Computed values

c-BN, nickel atom occupying a boron lattice site (Ni_B), net spin 2 μB at charge +1 and 3 μB at charge 0
functional: DFT-HSE06
remark: the carrier changes its orbital on the way; from an extrapolated curve; such barriers missed their lab check, and real ones can be far lower
classical barrier to hole trapping by the defect in charge state 0, from configuration-coordinate curves: 0.02 eV

β-Si3N4 (0001) face with 6.0 NH2/nm² plus 6.0 NH/nm², after 6.0/nm² of the NH2 were swapped for Cl, one impact of a neutral 50 eV Ar atom, incident along the normal, aimed at a point 0.1 Å from the highest Si atom, on a line that passes 1.00 Å from Cl 1.7 Å above the top and 0.10 Å from Si 0.1 Å below the top, slab at 0 K, depths below the host's highest atom, negative above it
functional: r2SCAN molecular dynamics
remark: one trajectory, not a mean
total kinetic energy of the slab atoms after 32.1 fs: 18.18 eV
total kinetic energy of the slab atoms after 72.7 fs: 17.65 eV
total kinetic energy of the slab atoms after 125.9 fs: 18.58 eV
total kinetic energy of the slab atoms after 191.3 fs: 10.39 eV
total kinetic energy of the slab atoms after 238.8 fs: 10.29 eV
total kinetic energy of the slab atoms after 279.9 fs: 6.52 eV

product complex in the Al(SiCl3)(CH3)2 + SiCl4 silylation channel of the gas-phase Al(CH3)2Cl + Si2Cl6 reaction, singlet
functional: ωB97M-V//ωB97X-D3(BJ)
remark: not checked against measurements
relative enthalpy at 298 K (vs. separated reactants): 34.5 kJ mol⁻¹

α-cristobalite SiO2(101) with 4.9 single silanols per nm², surface O atom (bonded to H and Si, and to Cu of the adsorbate; 0.1 Å above the adsorbate-free surface's top heavy atom) beside the adsorbed product of the step O-Cu(hfac)* + HCOOH → O-Cu(O2CH)* + Hhfac (earlier: Cu(hfac)2 binds at O-H and loses hfac as Hhfac), coverage 0.61 per nm²
functional: r2SCAN+rVV10
remark: the product may have lower forms
r(O-H): 0.96 Å
r(O-Si): 1.66 Å
O–Cu(ads) bond length: 2.07 Å

cyclo[CCHCHCHCH] adsorbed on Si-terminated NiSi2(111) precovered with 5.2 CH3 per nm², 1.15 nm² cell
functional: optB88-vdW//rev-vdW-DF2
remark: the same calculation in rev-vdW-DF2 missed its lab check on clean surfaces
formation energy relative to CH4(g) and H2(g): 6.06 eV
change in E_ads with respect to the pristine surface (positive = less strongly bound): 0.54 eV

In on Si's site near the interface of amorphous SiO2 on amorphous InGaZnO4, 2.1 Å into the amorphous SiO2 from interface 2, at a site bonded to 4 O
functional: DFT-HSE06
remark: one site in one model; a metastable level; includes a wider rearrangement of the stack; involves a charge at which the stack's own anions bond to each other; not converged with the cell's size; this method missed its lab check; includes rebonding
mass-weighted structural difference between the equilibrium geometries in charge states +1 and 0: 9.6 amu^½ Å

atomic Cl on Mo3Si(110), Si termination, precovered by 17.7 Si per nm², 1.35 nm² cell
functional: rev-vdW-DF2
remark: the search may have missed a lower arrangement of the layer
shortest Cl-Si distance (adsorbate Cl, surface Si): 2.12 Å

Mo((CH3)3CN)2(N(CH3)2)2* dissociating to Mo((CH3)3CN)2(N(CH3)2)* + N(CH3)2* on Mo(110) with θ(Al) = 14.3 nm⁻², 1.75 nm² cell
functional: harmonic transition-state theory on RPBE//rev-vdW-DF2
remark: may be too fast, as any rise to the separated fragments isn't counted; the reactant is unbound in this method, so this means little
log10(k_f/s⁻¹) at 200 °C: 11.6
log10(k_f/s⁻¹) at 300 °C: 11.8
log10(k_f/s⁻¹) at 400 °C: 11.9

F-terminated m-HfO2(-111) (18.3 F nm⁻²), O atom (bonded to C, and to Hf of the surface) of intact adsorbed dicobalt hexacarbonyl tert-butylacetylene, coverage 0.76 per nm²
functional: r2SCAN on r2SCAN+rVV10 geometries
remark: the surface is metastable, as it has a lower form; a bond of the surface opens; less sure, as electrons probably drifted into a level that the hole pulls down
Q_Bader of O (final state, incl. core-hole charge): -0.76 e
screening electrons gained by the adsorbate with the core hole (Bader count, which overstates charge transfer): 0.08

a-InGaZnO (In:Ga:Zn = 4:2:3), O atom (of a hydroxyl; neighbours In at 2.15 Å (which has 5 O), In at 2.34 Å (6 O), In at 2.52 Å (5 O); H at 0.978 Å; 0.98 Å from the defect) at interstitial H (charge +1; as a hydroxyl; nearest metals In at 2.6 Å, In at 2.7 Å, In at 2.8 Å, In at 2.9 Å and Ga at 3.1 Å)
functional: r2SCAN ΔSCF
remark: a learned potential made the glass; without the cell's charged background, about 0.2 eV higher per unit of positive charge
oxygen 1s core-level binding energy minus its mean value in the film without defects: 1.80 eV

4H-CSi (space group P63mc, No. 186), carbon on the silicon site neighboring a fluorine atom occupying a carbon lattice site (C_Si–F_C), on the hexagonal site of Si and the quasi-cubic site of C, net spin 0 μB at charge +1 and 1 μB at charge 0
functional: DFT-r2SCAN
remark: may be a broken-symmetry spin state; this method missed its lab check
(1+/0) charge transition level above the VBM: 1.62 eV
donor ionization energy (1+/0): 0.99 eV

hexagonal GaN (space group P63mc, No. 186), Sn replacing Ga at an edge-type threading dislocation with an a-type Burgers vector, Burgers vector 1/3⟨11-20⟩, line along [0001], glide plane (1-100), core structure: 8 ring, one defect per 10.4 Å of line
functional: DFT-r2SCAN
distance between tin and its closest atom in the bulk, charge +1: 2.04 Å
q_Löwdin(Sn), bulk, defect charge +1: 1.46 e

biaxially strained (+3.0%) clean Si(001)-(2×1), neutral Sn atom on Si's site, 2.51 nm² cell
functional: r2SCAN+rVV10
remark: this method missed its lab check
energy of the atom in the sixth layer relative to the ninth layer: -0.02 eV

nickel segregated at the Mo(110)∥Ru(0001) coincidence interface, one solute atom per 1.05 nm², matched at 15:16 surface cells, rotated by 24.7°, Ru strained by 3% and 0.9%
functional: RPBE
remark: not checked against measurements; an idealized interface, with no sites tried inside the Ru
minimum segregation energy over all sites, relative to a substitutional site in bulk Mo (negative if bound): -0.71 eV

single Pt adatom on 1L-MoSe2
functional: transition-state theory on rev-vdW-DF2 with r2SCAN+rVV10's prefactor
remark: the same calculation in r2SCAN+rVV10 missed its lab check on barriers
single-path hopping rate in the most favourable direction at 25 °C: 970 s⁻¹
single-path hopping rate in the most favourable direction at 100 °C: 86000 s⁻¹
single-path hopping rate in the most favourable direction at 250 °C: 1.4e+07 s⁻¹
single-path hopping rate in the most favourable direction at 400 °C: 2.4e+08 s⁻¹

antipolar orthorhombic (Pbca) HfO2 with Ti on 12.5% of the cation sites, clamped to the polar phase's (111) plane at -2% biaxial strain, in its own lowest orientation, one quasi-random Hf28Ti4O64 cell
functional: r2SCAN+rVV10
volume per cation: 31.59 Å3
in-plane film stress, averaged over the two in-plane directions (tensile > 0): -8.0 GPa